| Compound | System | Method | Remark | E<sub>vac</sub> − E<sub>CBM</sub>(bulk) averaged over both faces [eV] |
|---|---|---|---|---|
| isolated slab with 12 metal-atom layers built from bulk antipolar Pbca Hf<sub>0.5</sub>Zr<sub>0.5</sub>O<sub>2</sub> in the (201) orientation | indexed on a 10.0 × 5.2 × 5.1 Å cell, Hf and Zr in alternate planes, bare | one-shot HSE06 on r²SCAN+rVV10 orbitals and geometries | not checked against measurements; the k-mesh can miss a band edge | 1.38 |